{"compound": "a-Sc0.49Zr0.3Hf0.21O1.755", "method": "r2SCAN+rVV10", "remark": "a learned potential made the glass", "density d [g cm⁻³]": 5.62}